| Formula | System | Functional | Remark | Change in adsorption energy from the clean surface (positive if weaker) [eV] |
|---|---|---|---|---|
| atomic H adsorbed on Si-terminated CoSi2(111) precovered with 2.0 Co(Cp) per nm² | 1.49 nm² cell | r2SCAN+rVV10//rev-vdW-DF2 | the same calculation in rev-vdW-DF2 missed its lab check on clean surfaces; the clean surface's cell may differ in width | 0.09 |
| Al(C₂H₅)₃ on the Al-terminated CuAl₂(001) slab (θ phase, initial Cl adatom density 8.2 per nm²) | 1.46 nm² cell | RPBE//rev-vdW-DF2 | the same calculation in rev-vdW-DF2 missed its lab check on clean surfaces; the surface itself rearranges; it binds differently on the clean surface | 0.35 |
| NH₂/Rh(111) with 1.3 acac nm⁻² preadsorbed | 1.57 nm² cell, acac: acetylacetonate | r2SCAN+rVV10//rev-vdW-DF2 | the same calculation in rev-vdW-DF2 missed its lab check on clean surfaces; the slab's lower magnetic state isn't used; the clean surface's cell may differ in width | -0.03 |
| MoCp adsorbed on Mo(110) precovered with 10.7 O per nm² | 1.12 nm² cell | optB88-vdW//rev-vdW-DF2 | the same calculation in rev-vdW-DF2 missed its lab check on clean surfaces; the layer has a lower arrangement that the search missed; it binds differently on the clean surface | 0.02 |
| O* on Ir(111) with 7.4 pre-adsorbed O* per nm² | 1.61 nm² cell | r2SCAN+rVV10//rev-vdW-DF2 | the same calculation in rev-vdW-DF2 missed its lab check on clean surfaces; the clean surface's cell may differ in width | 0.70 |
| SiHCl₂ on the Si-precovered (16.9 atoms nm⁻²), Si-terminated tetragonal MoSi₂(112) surface | 1.24 nm² cell | optB88-vdW//rev-vdW-DF2 | the same calculation in rev-vdW-DF2 missed its lab check on clean surfaces; the surface itself rearranges; the layer rearranges into a lower form than its reference; an adsorbed state may be short-lived; the layer has a lower arrangement that the search missed | 0.02 |
| atomic H adsorbed on Ru(10-15) precovered with 2.4 (Cp) per nm² | 1.69 nm² cell | RPBE//rev-vdW-DF2 | the same calculation in rev-vdW-DF2 missed its lab check on clean surfaces; the search may have missed a lower arrangement of the layer; the clean surface's cell may differ in width | 0.13 |
| SiHCl₃ on the Co/Si-terminated (100) surface of CoSi at an initial O coverage of 7.7 atoms nm⁻² | 1.17 nm² cell | r2SCAN+rVV10//rev-vdW-DF2 | the same calculation in rev-vdW-DF2 missed its lab check on clean surfaces; the surface itself rearranges; the energy of spin polarization is rev-vdW-DF2's; the layer rearranges into a lower form than its reference; an adsorbed state may be short-lived; it may split as it lands; a pose with a barely broken bond is lower; the layer has a lower arrangement that the search missed; the slab's lower magnetic state isn't used; it binds differently on the clean surface | 0.27 |
| Ni(acac)2 adsorbed on Al/Ni-terminated NiAl(110) precovered with 21.9 Ni per nm² | 1.64 nm² cell, acac: acetylacetonate | rev-vdW-DF2 | this method missed its lab check on clean surfaces; the program warned about an electronic state; it binds differently on the clean surface | -1.35 |